HSE06+D3 gives tungsten diselenide (P-6m2, No. 187) (P = 2 GPa) a relative volume change of -4.578 %. r2SCAN gives Sr4Ti3O10 (I4/mmm) (at 3 GPa) a me* of 0.65 mₑ. HSE06 predicts that Ag2HgS3SeSn (Pc, No. 7) (remark: doubtful: it includes the strain energy of another functional's geometry) has a relative energy vs. Cm ordering of 80.22 meV atom⁻¹. PET-OMat-S (machine-learned potential) predicts that VPbGe (P3112) has a stiffness matrix element C44 of 40.97 GPa, a ν_VRH of 0.280, an isotropic aggregate VP of 3.033 km/s, a polycrystalline shear wave velocity of 1.677 km/s and an elastic Debye temperature θD of 206.8 K.